| crystal | symmetry | system | method | remark | result |
|---|---|---|---|---|---|
| PdSe2 | No. 205 | Mo_Pd defect, on 1 of 8 sublattice sites | DFT (r2SCAN) | - | lattice constant a 6.213 Å; mean distance from the doped site to its 6 nearest neighbours 2.521 Å; change in volume per atom -1.134 % |
| (100)-oriented BaMgAu2Zn surface | No. 119 | thickness t = 6.5 Å | DFT-PBEsol | - | work function 3.37 eV |
| Mn3Co | No. 194 | Fe_Mn defect, on 1 of 18 sublattice sites | hybrid DFT (HSE06) | - | substitution energy -0.46 eV |
| gamma-InSe | - | Pt_In defect (site 2 of 2), on 1 of 14 sublattice sites | r²SCAN+rVV10 | - | net spin moment of the cell 1 μB; largest spin moment on one atom 0.363 μB |
| Y8SiTe3Se3 | No. 166 | Te_Se^0 defect, pure-element reservoirs, 30-atom supercell | rev-vdW-DF2 | doubtful: it includes the strain energy of another functional's geometry | formation energy 1.25 eV |
| Hf2Zr3C2N3 | No. 160 | B_C defect (next to 3 Hf and 3 Zr), on 1 of 8 sublattice sites | SevenNet-l3i5 (machine-learned potential) | - | substitution energy 0.72 eV |
| La4BiAs2Se | No. 10 | As_Se^0 defect, pure-element reservoirs, 32-atom supercell | hybrid DFT (HSE06) | doubtful: it includes the strain energy of another functional's geometry | formation energy 0.95 eV |
| KFeAs | P4/nmm | (100) surface, 3.8 Å film | DFT-PBEsol | - | work function 2.30 eV |
| Al3GaBP5 | No. 8 | - | r²SCAN+D3(BJ) | - | hole mass (harmonic mean over directions) 0.306 m_e |
| Ti2Rh4Ni2B | No. 139 | - | DFT-PBEsol | - | density of states within about 0.2 eV of the Fermi level 0.643 states/eV per atom; shear modulus (Hill average) 97.14 GPa; Young's modulus (Hill average) 257.1 GPa; elastic constant C11 405.0 GPa; elastic constant C12 157.5 GPa; elastic constant C13 178.4 GPa |
| TaH2 | - | (111)-oriented film, about 10 Å thick, with chlorine in place of the outermost hydrogen | MS-B86bl | - | work function 3.41 eV |
| Ba2IrPdIn4 | No. 38 | - | PET-MAD-S 1.6 (machine-learned potential) | - | bulk modulus 46 GPa |
| TaMo2 | No. 139 | Ta_Mo^0 defect, 27-site supercell, μ_Ta at the Ta-rich limit | optB88-vdW | doubtful: it includes the strain energy of another functional's geometry | formation energy -0.20 eV |
| Cd3Hg3S4Te2 | No. 156 | As_Te defect (site 1 of 2), on 1 of 6 sublattice sites | DFT-PBEsol | - | substitution energy 0.59 eV |
| ScHfPd4Ga2 | No. 187 | V_Ga^0 defect, pure-element reservoirs, 32-atom supercell | SevenNet-l3i5 (machine-learned potential) | - | formation energy 1.70 eV |
| (101)-oriented SrNi4Sn2 surface | No. 140 | thickness t = 5.5 Å | hybrid DFT (HSE06) | - | density of states within about 0.2 eV of the Fermi level 0.414 states/eV per atom |
| MgMnSi | P4/nmm | - | PBEsol+DMFT | - | largest lasting moment of a d shell in the paramagnet 1.745 μB; largest instantaneous moment of a d shell 2.477 μB |
| TaIr3Al2 | No. 123 | Ni_Al defect, on 1 of 8 sublattice sites | DFT (r2SCAN) | - | density of states within about 0.4 eV of the Fermi level 0.378 states/eV per atom; spin polarisation near the Fermi level -11.14 %; largest spin moment on one atom 1.088 μB |
| Pt3NiAl2 | C2/m | Ag substituting for Pt (next to 6 Al, 2 Ni and 4 Pt), 1 in 18 | SOGGA | - | density of states within about 0.4 eV of the Fermi level 0.386 states/eV per atom |
| Y2Mo2O7 | No. 141 | C_O defect (next to 4 Y), on 1 of 28 sublattice sites | hybrid DFT (HSE06) | doubtful: the cells may be in different spin or electronic states, so their differences needn't come from the stated change | density of states within about 0.4 eV of the Fermi level 0.083 states/eV per atom; spin polarisation near the Fermi level 90.91 % |
| BeP2 | C2/c | Li substituting for Be (site 2 of 2), 1 in 8 | hybrid DFT (HSE06) | - | calculated widest gap near the Fermi level 1.017 eV; calculated gap between filled and empty levels 0.000 eV |
| TiCrC2 | No. 194 | V_Cr^0 defect, pure-element reservoirs, 32-atom supercell | LAK | doubtful: it includes the strain energy of another functional's geometry | formation energy 4.18 eV |
| YScTe | No. 129 | - | DFT-PBEsol | - | formation energy -0.97 eV per atom |
| Ru2O5 | C2/m | neutral Ru vacancy, 28-atom cell, O-rich | DFT (r2SCAN) | - | formation energy 1.90 eV |